Calculated properties

crystal & symmetry & system & theory & remark & result \\
\hline
ZnP$_2$S$_6$ & No. 15 & N substitutional on S, crystallographic site 8f, atomic coordinates (0.15, 0.44, 0.58) & r²SCAN with HSE06 band edges & further charges may be stable & zero-phonon line for electron capture in charge state 0 2.24 eV; reorganization energy for electron capture by the q = 0 defect 0.62 eV; average phonon energy ⟨ħω⟩ for electron trapping at a defect of charge 0 42 meV; lower bound on the Huang–Rhys factor S for electron capture in charge state 0 14.9; classical barrier for nonradiative electron capture in the 0 charge state 1.06 eV; emission peak energy for radiative electron capture in charge state 0 1.62 eV \\
α-alumina & - & C-Ca pair ($\mathrm{C_{Al}}$–$\mathrm{Ca_{Al}}$) & DFT (r2SCAN) & C_Al–Ca_Al(-4) has rearranged away from the named sites; the host may rearrange around C_Al–Ca_Al(-4); C_Al–Ca_Al(-4) may not be converged & (4-/3-) CTL above the VBM 6.30 eV \\
α-silver antimony sulfide & No. 15 & Te substitutional on Sb, under the most favorable growth conditions for the defect & r²SCAN with HSE06 band edges & - & formation energy in the +1 charge state with the Fermi level at the valence band maximum -0.46 eV; formation energy in the 0 charge state with the Fermi level at the valence band maximum 0.81 eV; formation energy in the -1 charge state with the Fermi level at the valence band maximum 1.81 eV \\
CuNb$_{13}$O$_{33}$ & No. 12 & interstitial H atom & DD-RSH-CAM & By its imaginary polar vibration the perfect crystal would distort at 0 K, and these numbers are for the undistorted form & (0/+) CTL above the VBM 3.02 eV; (0/+) CTL below the CBM 0.00 eV \\
Ni$_7$B$_3$ & No. 186 & (10-11) face, top layer B, then 2 Ni & DFT (r2SCAN) & - & work function φ 4.90 eV \\
Al2Se3 & Cc & interstitial Se & hybrid DFT (HSE06) & - & (0/2+) CTL above the VBM 0.42 eV; (0/2+) CTL below the CBM 2.55 eV; (2-/0) CTL above the VBM 2.45 eV; (2-/0) CTL below the CBM 0.52 eV \\
cubic antiperovskite Ca$_3$SiO & - & (110) face, top layer half a plane of Ca, then CaSiO & DFT (r2SCAN) & The ionisation energy lies outside the usual range, so it may be wrong & calculated band gap energy at the crystal face 0.01 eV \\
digallium pentatelluride (Ga$_2$Te$_5$) & No. 36 & vacant Te site, 4a (0, 0.14, 0.57) & r²SCAN+rVV10 with HSE06 band edges & further charges may be stable & (2-/0) CTL above the VBM 1.03 eV; (2-/0) CTL below the CBM 0.21 eV \\